{"compound": "NaCl-type CeO", "method": "GAM", "mean atomic volume [Å^3/atom]": 17}